{"compound": "InB2N2P", "space_group": "No. 156", "method": "DFT-PBEsol", "calculated E_gap [eV]": 0.00}
{"compound": "AlBNAs", "space_group": "R3m", "method": "DFT-r2SCAN", "calculated E_gap [eV]": 0.59}
{"compound": "rock-salt NaBr", "space_group": "Fm-3m", "method": "WC", "calculated E_gap [eV]": 4.04, "observed": "band gap 7.5 eV (rock-salt, approximate)"}
{"compound": "SnSiO4", "space_group": "No. 30", "method": "PBE0", "calculated E_gap [eV]": 4.55}